Formula & Symmetry & Method & Bulk modulus B$_0$ [GPa] \\
\hline
Cd3MnTe4 & Pmm2 & r2SCAN & 40 \\